Task: estimate the r2SCAN meta-GGA result for PbTa2V2O11 in R-3m.
Answer: net magnetic moment 0.00 μB/atom